At the DFT-HSE06 level, monoclinic Na<sub>2</sub>CrOCl<sub>5</sub> in No. 8 shows an average volume per atom of 26.3 Å^3/atom.